- a-HfO2 functionalized with OH at 6.7 groups/nm², O atom (in CH3O3S; bonded to S) of reacted MeSO3H (split into CH3O3S (on Hf) and H (on O)), coverage 0.84 per nm²: r²SCAN+rVV10 (remark: one small patch, and a learned potential made the glass; other products may be lower) O-S bond distance 1.45 angstrom, vertical distance above the highest heavy atom of the adsorbate-free surface -0.6 angstrom